DFT results

With PBEsol, we obtain for monoclinic CaAg2ZnF8 [C2/m] an electronic DOS in a window of about ±0.4 eV centered on the Fermi energy of 0.405 states/eV per atom.

With SevenNet-0 (machine-learned potential), we obtain for tetragonal Ti2Ag5 [I4/mmm] a VRH shear modulus G of 18.65 GPa, a VRH Young's modulus of 52.52 GPa, a C11 of 114.8 GPa, a C12 of 76.74 GPa, a C13 of 89.43 GPa and a C33 of 121.6 GPa.

Calculations on orthorhombic MgCdSTe [Pmm2] with optB88-vdW yield a calculated maximum gap around the Fermi energy of 1.037 eV and a calculated HOMO-LUMO gap of 1.037 eV.

Calculations on a sulfur dopant on an oxygen site (next to 4 La) in cubic La2Zr2O7 [Fd-3m] (site fraction 1/28) with r2SCAN yield a substitutional energy of 5.56 eV.

Calculations on Au substituting for Ag (site 2 of 4) in Ag4HgGe2S7 [Cc] (1 in 8) with HSE06 yield a calculated maximum gap around the Fermi energy of 1.847 eV and a calculated HOMO-LUMO gap of 1.847 eV.

Calculations on Nb substituting for Au in A15 Ta3Au [Pm-3n] (25% Nb) with HSEsol yield an electronic DOS in a window of about ±0.4 eV centered on the Fermi energy of 0.637 states/eV per atom.

With PET-OMAD-S (machine-learned potential), we obtain for tetragonal Y2AuSi2 [P4/mbm] a VRH shear modulus G of 63.45 GPa, a VRH Young's modulus of 153.3 GPa, a C11 of 140.3 GPa, a C12 of 40.40 GPa, a C13 of 67.27 GPa and a C33 of 169.6 GPa.

Calculations on a silicon dopant on a phosphorus site in rhombohedral Ba2AuP [R3m] (site fraction 1/7) with DD-RSH-CAM yield a calculated maximum gap around the Fermi energy of 0.812 eV, a calculated HOMO-LUMO gap of 0.812 eV, a net magnetic moment of the simulation cell (spin only) of 1 μB and a highest spin magnetic moment among all atomic sites of 0.096 μB.